Simulation summary

| compound | symmetry | theory | lowest optical phonon at the zone centre (negative if imaginary) [cm⁻¹] | resistivity from phonons at 300 K (in the basal plane) [μΩ cm] | resistivity from phonons at 300 K (along c) [μΩ cm] | electron-phonon coupling constant λ | electrons' mean free path at 300 K [nm] |
|---|---|---|---|---|---|---|---|
| HfNi₆Sn | P4/mmm | DFT-PBEsol | 116.3 | 17.48 | 19.61 | 0.083 | 18.86 |